DFT results

one additional C atom incorporated in an amorphous W2C matrix, ensemble average over cells, tunneling effects ignored | PBEsol + harmonic transition-state theory on rescaled r²SCAN geometries and vibrations (remark: not checked against measurements; an unconverged hop may be higher; mostly host atoms move at a saddle, so the prefactor is poor; exchange with the host's own atoms wasn't searched, and may be easier; for H in metallic glasses such barriers are mostly above the measured ones; a learned potential made the glass; may be off by several orders of magnitude) | diffusion coefficient at 25 °C as log₁₀(D/(m²/s)) -48.5 | diffusion coefficient at 100 °C as log₁₀(D/(m²/s)) -40.0 | diffusion coefficient at 400 °C as log₁₀(D/(m²/s)) -25.0
HCO adsorbed on Mo(110) precovered with 3.6 PF3 per nm², 1.12 nm² cell | rev-vdW-DF2 | shortest adsorbate-to-substrate C–Mo bond distance 2.13 Å | shortest adsorbate-to-substrate O–Mo bond distance 2.08 Å | internal C-H bond length of the adsorbate 1.10 Å | internal C-O bond length of the adsorbate 1.43 Å
amorphous gallium zinc oxide with an atomic Ga:Zn ratio of 2:1, O atom (bonded to 1 Ga and 2 Zn; 2.82 Å from the defect) at an O vacancy (charge +2; the missing O was bonded to 2 Ga and 1 Zn; nearest metals Ga at 1.8 Å, Zn at 2.3 Å, Ga at 2.4 Å, Ga at 3.1 Å and Ga at 3.1 Å) | DFT-r2SCAN (remark: not checked against measurements; a learned potential made the glass; without the cell's charged background, about 0.2 eV higher per unit of positive charge; with the core hole its sign may differ) | O 1s binding energy shift in the initial-state approximation, relative to the O mean in the pristine film -1.05 eV | initial-state O 1s core-level shift (CLS) from the same atom's binding energy in the pristine structure 0.32 eV
AlN(10-10) surface with each top-layer Al capped by one OH and each top-layer N by one H, band of the O-H stretch of weakly hydrogen-bonded OH bonded to Al (one mode per cell) at the reacting site after the step O-H* + HfCl4 → O-HfCl3* + HCl, lateral cell size 0.9 nm² | rev-vdW-DF2 (remark: the product may have lower forms) | average bond length for the stretching mode 0.972 Å
SiH2Cl2 on clean ZrN(100), 0.73 intact molecules per nm² | rev-vdW-DF2 (remark: at best metastable, as a reacted form is lower in r2SCAN+rVV10) | shortest Cl(adsorbate)-Zr(surface) bond length 2.69 Å
pyridine adsorbed on α-quartz SiO2(10-10) with 7.6 vicinal silanols per nm², 0.76 intact molecules per nm² | ωB97M-V//r²SCAN+rVV10 (remark: the same calculation in r2SCAN+rVV10 missed its lab check) | electronic adsorption energy ΔE_ads, exothermic negative -0.77 eV
an O vacancy near the interface of orthorhombic HfO2(100) on amorphous Al2O3, 1.3 Å into the amorphous Al2O3 from interface 1, at a site bonded to 3 Al | HISS (remark: one site in one model; a metastable level in HSE06; includes a wider rearrangement of the stack; not converged with the cell's size; a lower structure may be missing; the same calculation in HSE06 missed its lab check) | thermodynamic transition level (+2/+1) with respect to the valence band maximum of orthorhombic HfO2 5.24 eV
a free-standing (10-10) film of 4 cation layers cut from hexagonal (P-3m1) La2O3, indexed on a 3.9 × 3.9 × 6.1 Å cell, 2×1 cell, with 2 H2O taken up on each face per 48 Å² cell | r²SCAN on r²SCAN+rVV10 geometries (remark: not checked against measurements; sensitive to the arrangement of H) | vacuum-level difference ΔE_vac between the two sides (absolute value) 0.22 eV